First-principles data

formula  symmetry  functional  ΔEf [eV per atom]  expt.
MnTe (manganese telluride)  I4/mmm, no. 139  r2SCAN+rVV10  -0.48  MnTe (P63/mmc): formation enthalpy -26.6 kcal/mol (298 K, calorimetry)
As7Rb3  P21/m, no. 11  r2SCAN+rVV10  -0.41  -